{"formula": "monoclinic Mo3S6Se2W", "sg": "Cm, No. 8", "case": "under 2 GPa", "xc": "PBE0@PBE", "calculated smallest direct gap [eV]": 2.608}
{"formula": "trigonal InN6Sc2Y3", "sg": "P3m1, No. 156", "xc": "PBE", "calculated smallest direct gap [eV]": 1.044}
{"formula": "CsBrF6", "sg": "R-3", "case": "-2.25% uniaxial strain along [0001], other dimensions held", "xc": "GW (G0W0 from PBEsol)", "calculated smallest direct gap [eV]": 7.054}
{"formula": "orthorhombic Ga2SeTe3Tl2", "sg": "Fmm2, No. 42", "case": "-0.75% [100] uniaxial strain", "xc": "HSE06@PBE", "calculated smallest direct gap [eV]": 0.596}